Simulation summary

chalcopyrite ZnSiP₂, substitutional iridium impurity at the silicon site, substituted fraction x = 1/10 by r²SCAN → total spin magnetic moment of the cell 1 Bohr magnetons, largest single-site spin moment (m_max) 0.286 Bohr magnetons
Sr₂InReO₆ [P2₁/c] by r²SCAN → net magnetization 0.20 μB/atom
ordered ScAl₁.₅In₀.₅Te₄ [C2/m] by PET-MAD-S 1.6 (machine-learned potential) → volume per atom 30.5 Å³ per atom
Cr3Si-type Nb₃Al, substitutional silver impurity at the niobium site, substituted fraction x = 1/24 by r²SCAN → electronic DOS in a window of about ±0.4 eV centered on the Fermi energy 0.975 states/eV per atom
(101) Fe₅PtPd₄ surface [P4/mmm], 10.6 Å thick by HSE (remark: doubtful: the k-mesh, or the interpolation on it, may be too coarse) → electron work function 4.26 eV
(112̄0) Ba₂AuO₂I surface [R3̄m], 6.5 Å thick by rev-vdW-DF2 (remark: doubtful: it includes the strain energy of another functional's geometry) → E_surf 0.54 J m⁻²
Cu2Al [Cmcm], (001) surface, 6.4 Å film by r²SCAN → electron work function 4.70 eV
Cs₂AgAuBr₅Cl [Fmm2] by r²SCAN → density ρ 4.964 g cm⁻³, average distance from each atom to its closest neighbor 2.734 Å, unit cell dimension a 10.82 Å, lattice parameter b 11.64 Å, c lattice constant 10.68 Å, ⟨d_NN⟩ for Cl 2.356 Å
Pt₄Ni₃Ga [C2/m], neutral nickel monovacancy (next to 4 Ni and 8 Pt), 32-atom supercell, referenced to the pure elements by r²SCAN (remark: doubtful: it includes the strain energy of another functional's geometry) → defect formation enthalpy ΔH_f 0.96 eV
Ti₄ZnN₂ [Cmcm], neutral interstitial oxygen, 42-atom supercell by LDA → electronic DOS in a window of about ±0.4 eV centered on the Fermi energy 0.477 states/eV per atom
(101) RaMnSbF surface [P4/nmm], 8.2 Å thick by HSE (remark: not the ground state) → electronic DOS in a window of about ±0.2 eV centered on the Fermi energy 0.186 states/eV per atom, spin polarization near the Fermi level -74.27 %, largest single-site spin moment (m_max) 4.460 Bohr magnetons
Ba₂CaAu [P4/mmm], substitutional zinc impurity at the gold site, substituted fraction x = 1/8 by r²SCAN+SOC → substitutional energy 1.23 eV
ordered Cs₀.₅Rb₀.₅KPtTe₂ [C2] by mBJ (remark: doubtful) → average electron effective mass 0.57 m_0
Cs2Ag2ZrS3Se [P1], neutral Ag vacancy (site 1 of 2), 36-atom cell by r²SCAN → average outward breathing displacement of the defect's nearest neighbours 0.112 Å, greatest distance moved by any host atom 0.164 Å
Ba₆Au₃SbAs₂ [Immm] by GGA-PBEsol (remark: doubtful) → average electronic part of the relative permittivity 21.60, directionally averaged long-wavelength refractive index 4.648
Cs2Pd2CoS4 [Fmmm], neutral Co vacancy, 36-atom cell by r²SCAN → calculated highest occupied to lowest unoccupied eigenvalue gap 0.197 eV